1. AuCu5Sn4 [P1], neutral Va_Cu center (next to 2 Au, 3 Cu and 5 Sn), 30-atom supercell, referenced to the pure elements: DFT-PBEsol formation energy -0.46 eV
2. Ba2Ag4InSn3 [P-4m2], neutral Ag vacancy (site 2 of 3), 30-atom cell, from the pure elements: DFT-PBEsol formation energy 0.95 eV
3. ScAgTe2 [P-421m], neutral Va_Ag center, 32-atom supercell, referenced to the pure elements: DFT-r2SCAN formation energy 0.51 eV
4. Mo2RhPt [Pmm2], neutral Va_Mo center (site 2 of 2), 32-atom supercell, referenced to the pure elements: DFT-r2SCAN formation energy 2.68 eV
5. Cd4ZnSSe4 [R3m], neutral S interstitial, 30-atom cell, from the pure elements: r2SCAN+rVV10 (remark: doubtful: it includes the strain energy of another functional's geometry) formation energy 1.22 eV
6. HfSnSe2Te2 [P-3m1], neutral Sn_Hf center, 24-atom supercell, referenced to the pure elements: MS-B86bl (remark: doubtful: it includes the strain energy of another functional's geometry) formation energy 2.79 eV
7. RhPdCuIn [F-43m], neutral In vacancy, 32-atom cell, from the pure elements: DFT-HSE06 (remark: doubtful: it includes the strain energy of another functional's geometry) formation energy 4.34 eV
8. HfTaNbN3 [P3m1], neutral Va_Hf center (site 2 of 2), 48-atom supercell, referenced to the pure elements: DFT-HSE06 (remark: doubtful: it includes the strain energy of another functional's geometry) formation energy 1.41 eV
9. Yb4As3 [I-43d], neutral N interstitial, 28-atom cell, As-rich: MS0 formation energy 1.52 eV
10. monoclinic FeNbO4 [P2/c], neutral Nb interstitial, 24-atom cell, from the pure elements: DFT-PBEsol (remark: doubtful: a label or description may not fit the structure that was computed) formation energy -2.89 eV
11. TiNb4TaC6 [P1], neutral Va_Nb center (site 1 of 4), 36-atom supercell, referenced to the pure elements: r2SCAN+SOC (remark: doubtful: it includes the strain energy of another functional's geometry) formation energy 4.87 eV
12. Y9Al3N2 [P-3m1], neutral Al_Y center (13-fold site), 28-atom supercell, referenced to the pure elements: DFT-PBEsol formation energy 0.39 eV
13. MnPd14Au [P4/mmm], neutral Au_Pd center (site 3 of 5), 32-atom supercell, referenced to the pure elements: DFT-PBEsol formation energy -0.16 eV
14. RhCoNi4Al6 [Pmm2], neutral Co_Al center (next to 6 Al, 2 Co, 4 Ni and 2 Rh), 24-atom supercell, referenced to the pure elements: r2SCAN+rVV10 (remark: doubtful: it includes the strain energy of another functional's geometry) formation energy 1.66 eV
15. Pd2AuSn [P4/mmm], neutral O_i center, 32-atom supercell, referenced to the pure elements: DFT-PBEsol formation energy 0.01 eV
16. IrZnIn2 [P63/mmc], neutral Va_In center, 32-atom supercell, referenced to the pure elements: SevenNet-l3i5 (machine-learned potential) formation energy -0.70 eV
17. SrCa3Rh [P-1], neutral Va_Rh center, 30-atom supercell, referenced to the pure elements: DFT-r2SCAN formation energy 1.41 eV
18. Ag5InF8 [I-4], neutral O_i center, 28-atom supercell, referenced to the pure elements: PBEsol+D3(BJ) (remark: doubtful: it includes the strain energy of another functional's geometry) formation energy 1.20 eV
19. CoPtF6 [P-31c], neutral Va_Co center, 48-atom supercell, referenced to the pure elements: DFT-HSE06 (remark: doubtful: it includes the strain energy of another functional's geometry) formation energy 7.85 eV
20. B5N4P [Imm2], neutral Va_B center (next to 3 N), 70-atom supercell, referenced to the pure elements: DFT-HSE06 (remark: doubtful: it includes the strain energy of another functional's geometry) formation energy 4.19 eV
21. Au3Cu5Sn8 [P3m1], neutral Va_Au center (site 1 of 3), 48-atom supercell, referenced to the pure elements: DFT-r2SCAN formation energy 1.02 eV
22. Cd2HgZnS4 [Pmm2], neutral Hg-on-Zn antisite, 32-atom cell, from the pure elements: DFT-PBEsol formation energy 1.23 eV
23. TaW [P-1], neutral Va_W center (site 4 of 4), 32-site supercell, μ_W at the W-rich limit: DFT-r2SCAN formation energy 4.62 eV
24. RuRhPt2Al4 [P4mm], neutral Va_Al center (next to 8 Pt), 32-atom supercell, referenced to the pure elements: DFT-HSE06 (remark: doubtful: it includes the strain energy of another functional's geometry) formation energy 1.62 eV
25. Li3BaNb4O12 [Im-3], neutral O interstitial, 40-atom cell, from the pure elements: DFT-PBEsol formation energy -0.82 eV
26. Au8Ge [I4/mmm], neutral Ge_Au center (next to 11 Au and 1 Ge), 27-site supercell, μ_Ge at the Ge-rich limit: PET-OMat-S (machine-learned potential) formation energy 0.17 eV
27. ordered Hf0.5Ti0.5O2 [Pnc2], neutral Hf_Ti center, 24-atom supercell, referenced to the pure elements: AM05 (remark: doubtful: it includes the strain energy of another functional's geometry) formation energy -1.20 eV
28. Al3N2P [Cm], neutral Va_Al center (site 2 of 6), 36-atom supercell, referenced to the pure elements: DFT (LDA) (remark: doubtful: it includes the strain energy of another functional's geometry) formation energy 4.45 eV
29. La2Y3LuO9 [P3m1], neutral Va_O center (site 5 of 9), 45-atom supercell, referenced to the pure elements: DFT-r2SCAN formation energy 6.95 eV
30. MgLa3Al2 [P-3m1], neutral Va_Al center (site 3 of 3), 48-atom supercell, referenced to the pure elements: PET-OMat-S (machine-learned potential) formation energy 1.33 eV
31. S [P212121], neutral Va_S center (site 2 of 4), 32-atom supercell, referenced to the pure elements: r2SCAN+D3(BJ) formation energy 0.17 eV
32. ScPtAl [Pnma], neutral Al interstitial, 24-atom cell, from the pure elements: DFT-r2SCAN formation energy 2.03 eV